First-principles data

## AsSe3Y4 [I4/mmm], bismuth replacing yttrium (next to 2 As and 4 Se), 1-in-16 replacement
GGA-PBEsol results
ΔE_sub: 4.37 eV

## CuO3Y(010) surface [Pbcm], 6.1 Å thick layer
GGA-PBEsol results
electron affinity (EA): 4.99 eV

## Zn2Mo3O8 [P63mc], Si substituting for O (next to 2 Mo and 1 Zn), 1 in 16
HSE results
computed E_gap (HOMO-LUMO): 0.000 eV

## TaW3S2Se6 [P-6m2]
rVV10 results
single-crystal elastic constant C33: 57.54 GPa
single-crystal elastic constant C44: 11.82 GPa
ν_H: 0.254

## PRuSrZn [P4/nmm]
r²SCAN+rVV10 results
near-Fermi-level density of states (DOS, window half-width ≈ 0.4 eV): 0.410 states/eV per atom

## CoGaMnRu [F-43m], neutral ruthenium on the cobalt site, 32-atom supercell, referenced to the pure elements
GGA-PBEsol results
formation enthalpy: -0.17 eV

## H2Ta [Fm-3m]
TM results
near-Fermi-level density of states (DOS, window half-width ≈ 0.2 eV): 0.383 states/eV per atom
Fermi velocity averaged over the Fermi surface: 5.209 10⁵ m/s

## S3Ti [Cmcm], free-standing 2D crystal, 3 layers thick
rVV10 results
energy of cleavage: 0.40 J/m2

## Ag2Al2Ga4Mg3 [P-3m1]
HSE results
remark: doubtful: it includes the strain energy of another functional's geometry
heat of formation: -0.07 eV atom⁻¹

## In2PtSc(100) surface [I4/mmm], 11.2 Å thick layer
r²SCAN results
work function Φ: 4.04 eV

## Sc2AgAl2 [P4/mbm], Au substituting for Ag, 1 in 6
HSE results
near-Fermi-level density of states (DOS, window half-width ≈ 0.4 eV): 0.503 states/eV per atom

## Ag9GaIn2 [P4/mmm], neutral indium vacancy, calculated in a cell of 24 atoms
r²SCAN results
near-Fermi-level density of states (DOS, window half-width ≈ 0.4 eV): 0.302 states/eV per atom

## Ga2In2STe3 [Cm]
r²SCAN results
near-Fermi-level density of states (DOS, window half-width ≈ 0.4 eV): 0.366 states/eV per atom

## MgOsO4, (010) film, about 13 Å thick ({110} on the underlying tetragonal axes)
TASK results
work function Φ: 5.78 eV

## Mo4TaW3 [Pmmm], neutral tungsten vacancy (site 1 of 2), 32-atom supercell, referenced to the pure elements
PET-OMAD-S (machine-learned potential) results
formation enthalpy: 3.51 eV

## Ni4PdPt2 [R3m]
GGA-PBEsol results
V/N: 12.6 Å^3/atom